trigonal Ti3Ni4Al2 (space group P-3m1) / r2SCAN meta-GGA / resistivity at 300 K 125.5 μΩ cm
trigonal MgZn4Se5 (11-20) (space group P3m1) / r2SCAN meta-GGA / surface energy 0.38 J/m²
hexagonal Y3GeN2 (20-21) (space group P63/mmc) / r2SCAN meta-GGA / surface energy 1.26 J/m²
tetragonal PtAg8 (110) (space group I4/mmm) / r2SCAN meta-GGA / work function 4.25 eV
orthorhombic Ti2ZnN (space group Cmcm) / r²SCAN with the coupling to phonons / Sommerfeld coefficient γ in r2SCAN, with any correction for spin-orbit coupling 6.62 mJ/(mol K²)
trigonal NiHfBr6 (space group P-31c) / r²SCAN+U / computed band gap 2.82 eV
PbY2Te4 (space group P2/m), (001) surface / r2SCAN meta-GGA / surface energy 0.18 J/m²
tetragonal TiTaN (001) (space group P4/nmm) / r2SCAN meta-GGA / work function 2.83 eV
cubic NaCaPt4 (space group F-43m) / r2SCAN meta-GGA / computed band gap 0.00 eV
In2Sn3Sb2 (space group Pnnm) / r²SCAN+rVV10 / net moment 0.00 μB per atom
hexagonal Sc3Pd2In3 (space group P-62m) / r2SCAN meta-GGA / net moment 0.00 μB per atom
tetragonal LaOsGe3 (105) (space group I4mm) / r2SCAN meta-GGA / surface energy 1.34 J/m²